DFT-PBEsol run on tetragonal MnFeAl in P4/nmm, tetragonal finished: elastic stiffness c13 = 147.8 GPa, elastic stiffness c33 = 254.8 GPa, elastic stiffness c44 = 158.0 GPa, largest on-site spin moment = 1.752 Bohr magnetons, ν_VRH = 0.241, longitudinal acoustic velocity (polycrystalline average) = 7.006 km s⁻¹
DFT-HSE06 run on CaMg3Bi3 in R-3, neutral Mg vacancy, 28-atom cell finished: N(E) within ~0.4 eV of EF = 0.177 states/eV per atom